antimony diffusion along the (10-11)[1-210] symmetric tilt grain boundary in hexagonal close-packed ruthenium | r2SCAN (remark: this method missed its lab check) | segregation energy from its most stable site in bulk Ru (negative if bound) -0.31 eV